Computed values

SrCuSb (P63/mmc), ε_[0001] = +1%, uniaxial / r²SCAN (remark: doubtful) / mean density of states in a window of roughly ±0.2 eV centred on EF 0.049 states/eV per atom
Co2NiCu2 (R3m) / DFT-LDA / mean density of states in a window of roughly ±0.2 eV centred on EF 0.763 states/eV per atom / DOS spin polarization near EF -54.34 % / maximum local spin moment 1.650 μB
manganese aluminum (Pm-3m) / GGA-PBE / mean density of states in a window of roughly ±0.2 eV centred on EF 0.979 states/eV per atom / mean carrier speed at the Fermi energy 2.667 10⁵ m/s / DOS spin polarization near EF -81.96 % / maximum local spin moment 1.824 μB; vs experimental value: MnAl (τ, P4/mmm): ordered moment = 1.94 μB (for Mn)
SnPtSe4 (C2/m) / PBE+D3(BJ) / mean density of states in a window of roughly ±0.2 eV centred on EF 0.126 states/eV per atom
RuNiGe2 (Pmc21), +1.2% isotropic strain within the (001) plane / GGA-PBEsol / mean density of states in a window of roughly ±0.2 eV centred on EF 0.288 states/eV per atom / E_strained − E_unstrained 2.972 meV atom⁻¹ / half-trace of the in-plane stress tensor (compression negative) 3.052 GPa
Ru2ZrN3 (I4/mmm) / GGA-PBEsol / mean density of states in a window of roughly ±0.2 eV centred on EF 0.605 states/eV per atom / DOS spin polarization near EF 1.34 % / maximum local spin moment 0.506 μB
HfTi2NiSi4 (Pm), +1.5% biaxial strain in (100), no Poisson relaxation / GGA-PBEsol / mean density of states in a window of roughly ±0.2 eV centred on EF 0.597 states/eV per atom / E_strained − E_unstrained 6.096 meV atom⁻¹ / half-trace of the in-plane stress tensor (compression negative) 4.467 GPa
PbGe3 (R3m) / GGA-PBEsol / mean density of states in a window of roughly ±0.2 eV centred on EF 0.141 states/eV per atom
VRuSi (P-62m) / vdW-DF-C09 / mean density of states in a window of roughly ±0.2 eV centred on EF 1.129 states/eV per atom / DOS spin polarization near EF 18.47 % / maximum local spin moment 0.584 μB
ZrNbW2N4 (Pmm2), -1.5% isotropic strain within the (001) plane / LAK / mean density of states in a window of roughly ±0.2 eV centred on EF 0.223 states/eV per atom
ScMn2Sb2 (P-3m1), +2.4% isotropic strain within the (0001) plane / PW91 / mean density of states in a window of roughly ±0.2 eV centred on EF 0.828 states/eV per atom / maximum local spin moment 3.311 μB
Co3NiGeSi3 (R3), +1% isotropic strain within the (0001) plane / GGA-PBEsol / mean density of states in a window of roughly ±0.2 eV centred on EF 0.391 states/eV per atom / E_strained − E_unstrained 2.670 meV atom⁻¹ / half-trace of the in-plane stress tensor (compression negative) 3.789 GPa
RhPt (R-3m), -3% isotropic strain within the (10-10) plane / GGA-PBEsol / mean density of states in a window of roughly ±0.2 eV centred on EF 1.541 states/eV per atom / mean carrier speed at the Fermi energy 4.521 10⁵ m/s / E_strained − E_unstrained 38.85 meV atom⁻¹ / half-trace of the in-plane stress tensor (compression negative) -15.11 GPa
hafnium indium carbide MAX phase / GGA-PBEsol / mean density of states in a window of roughly ±0.2 eV centred on EF 0.244 states/eV per atom
Ga3NAs2 (P3m1) / revPBE / mean density of states in a window of roughly ±0.2 eV centred on EF 0.102 states/eV per atom
Ru2FeNi (C2/m), -1.2% biaxial strain in the (001) plane / GGA-PBE / mean density of states in a window of roughly ±0.2 eV centred on EF 1.123 states/eV per atom / mean carrier speed at the Fermi energy 3.567 10⁵ m/s / DOS spin polarization near EF -0.35 % / maximum local spin moment 2.035 μB
SrZrPt4 (F-43m) / GGA-PBE / mean density of states in a window of roughly ±0.2 eV centred on EF 0.460 states/eV per atom
TiIr2Al (P4/mmm), same cell size and shape as TiCo2Al / GGA-PBEsol / mean density of states in a window of roughly ±0.2 eV centred on EF 0.801 states/eV per atom / mean carrier speed at the Fermi energy 3.183 10⁵ m/s
ordered CuGa1.5Al1.5 (P-4m2) / GGA-PBE / mean density of states in a window of roughly ±0.2 eV centred on EF 0.350 states/eV per atom
Ta2Nb3N5 (R-3m), at 10 GPa / optB88-vdW / mean density of states in a window of roughly ±0.2 eV centred on EF 0.447 states/eV per atom
Si4C3Ge (Pmm2), at 2 GPa / rev-vdW-DF2 / mean density of states in a window of roughly ±0.2 eV centred on EF 0.116 states/eV per atom
B2CoNi (P4/mmm) / r²SCAN / mean density of states in a window of roughly ±0.2 eV centred on EF 0.332 states/eV per atom / mean carrier speed at the Fermi energy 5.697 10⁵ m/s / DOS spin polarization near EF 23.61 % / maximum local spin moment 0.723 μB
YBaCuFeO5 (P4mm) / GGA-PBE / mean density of states in a window of roughly ±0.2 eV centred on EF 0.229 states/eV per atom / DOS spin polarization near EF -7.98 % / maximum local spin moment 3.440 μB
SnSi4C2Ge3 (Cm), +1% uniaxial strain along [001] / optB88-vdW / mean density of states in a window of roughly ±0.2 eV centred on EF 0.054 states/eV per atom